Formula, System, Functional, Remark, Result
monolayer of MgBr2 sliding over an identically oriented HfSe2 monolayer from the AbC AbC to the AbC BcA arrangement, "atomic planes listed from the bottom, A/B/C for anions, layers strained to share one in-plane unit cell", optB86b-vdW, not checked against measurements; sensitive to the choice of valence shells, "interlayer binding energy for AbC AbC stacking 18.43 meV/Å^2; interlayer slip barrier from AbC AbC stacking 17.67 meV per unit cell; areal energy barrier to sliding, leaving the AbC AbC stacking configuration 1.441 meV/Å^2; sliding activation energy out of AbC BcA stacking 7.11 meV per unit cell; theoretical interlayer shear strength, sliding out of AbC AbC stacking 299 MPa"
an antiparallel bilayer of CdI2-type ZnBr2 on PtSe2 sliding from AbC AcB to AbC BaC stacking, "sites lettered from the bottom, anions in capitals, strained to a common lattice", rev-vdW-DF2, not checked against measurements; sensitive to the choice of valence shells, "Eb in AbC BaC stacking 15.47 meV/Å^2; sliding barrier out of AbC BaC stacking 14.65 meV per unit cell; sliding barrier per area out of AbC BaC stacking 1.220 meV/Å^2; sliding barrier out of AbC AcB stacking 11.80 meV per unit cell; peak shear stress τ_max, sliding from the AbC BaC stacking 265 MPa"
a 4-layer stack of WSe2 in AbA CaC BcB CbC stacking, "sites lettered from the bottom, anions in capitals", optB86b-vdW, not checked against measurements; sensitive to the choice of valence shells, interlayer adhesion energy per interface 25.00 meV/Å^2
parallel-stacked bilayer MoS2 along the AbA BcB → AbA CaC sliding path, "+4% in-plane biaxial strain, sites labeled bottom to top, uppercase for anions and lowercase for cations", rev-vdW-DF2, not checked against measurements; this method probably binds layers somewhat too strongly, interlayer E_bind 22.06 meV/Å^2; sliding energy barrier 18.83 meV per unit cell; lateral sliding barrier divided by the in-plane cell area 2.009 meV/Å^2
a bilayer of ZrSSe (S-Zr-Se from the bottom) on PtSe2 sliding from AbC AbC to AbC BcA stacking, "sites lettered from the bottom, anions in capitals, strained to a common lattice", r2SCAN+rVV10, not checked against measurements, "interlayer binding energy for AbC AbC stacking 18.42 meV/Å^2; interlayer slip barrier from AbC AbC stacking 26.00 meV per unit cell; areal energy barrier to sliding, leaving the AbC AbC stacking configuration 2.182 meV/Å^2; sliding activation energy out of AbC BcA stacking 9.30 meV per unit cell; theoretical interlayer shear strength, sliding out of AbC AbC stacking 467 MPa"